| formula | space group | system | method | remark | result | experimental value |
|---|---|---|---|---|---|---|
| tantalum carbide (TaC) | - | (110) thin film, thickness of about 9 Å, with substitution of the outermost Ta by Nb | r2SCAN | - | density of states N(E) averaged over approximately EF ± 0.2 eV 0.324 states/eV per atom | - |
| lanthanum yttrium oxide (La3YO6) | P3m1 | (11-20) surface plane, t_film = 3.8 Å | r²SCANh | - | ionization potential 4.80 eV | - |
| ordered CrBr0.5Cl2.5 | - | two-dimensional (2D) nanosheet | PBEsol | - | heat of formation -1.12 eV per atom | - |
| hafnium phosphide (HfP) | Fm-3m | (0 0 1) surface plane, t_film = 10.5 Å | LDA | - | density of states N(E) averaged over approximately EF ± 0.2 eV 0.576 states/eV per atom | - |
| tantalum tungsten carbide (TaWC2) | Pmm2 | neutral tantalum vacancy, supercell of 32 atoms | r2SCAN | - | mean outward displacement of first-shell atoms from the defect site 0.148 Å; max. displacement of host atoms 0.173 Å | - |
| ordered YSc0.5Al0.5N2 | P2/m | neutral nitrogen vacancy (next to 1 Al, 2 Sc and 3 Y), 32-atom supercell, elemental reference states | PBEsol | - | energy of formation 3.39 eV | - |
| TiSiC2 | P63mc | Ta substituting for Ti, 1 in 8 | LAK | - | theoretical maximum gap around the Fermi energy 1.585 eV; theoretical energy separation between the highest filled and lowest empty states 0.000 eV | - |
| magnesium zinc oxide (MgZn2O3) | Cm | neutral oxygen interstitial, 36-atom supercell, elemental reference states | r2SCAN | - | energy of formation 1.47 eV | - |
| TaAs | P-6m2 | C substituting for As, under +1.5% of biaxial strain in the (0001) plane, 25% C | PBE | - | lattice parameter along the a axis 3.468 Å; unit-cell edge length c 3.284 Å; average distance from the impurity site to the 6 nearest atoms 2.479 Å; per-atom volume change ΔV/V0 -4.687 % | - |
| (11-20) ordered Mg0.5Zn0.5Se surface | P3m1 | t_film = 8.2 Å | AM05 | - | surface energy per unit area 0.36 J/m² | - |
| ordered GaTe0.5Se0.5 | P3m1 | two-dimensional (2D) nanosheet, 1 monolayer | PBE+D3(BJ) | doubtful | electron affinity (EA) 3.82 eV | - |
| (1 1 0) zincblende MgSe surface | - | t_film = 8.4 Å | PBEsol | - | theoretical band gap 2.77 eV | bulk MgSe (zinc blende, F-43m): band gap 4.05 eV (300 K) |
| hafnium zirconium selenide (HfZr2Se6) | P-3m1 | neutral hafnium vacancy, supercell of 36 atoms | LDA | doubtful | total magnetic moment per cell 0.008 μ_B | - |
| BiTeI | P3m1 | two-dimensional (2D) nanosheet, 1 monolayer | revPBE+D3(BJ) | - | cleaving energy 0.45 J/m² | - |
| (11-20) ordered Cd0.5Zn0.5Te surface | R3m | t_film = 8.9 Å | PBE0@PBE | - | theoretical band gap 3.10 eV | - |
| copper tungsten sulfide (Cu2WS4) | - | arsenic substitutional on sulfur in a sheet, doped with 25% arsenic | HSE03 | - | theoretical maximum gap around the Fermi energy 1.002 eV; theoretical energy separation between the highest filled and lowest empty states 0.000 eV; total magnetic moment per cell 1 μ_B; maximum atom-resolved spin moment 0.248 μ_B | - |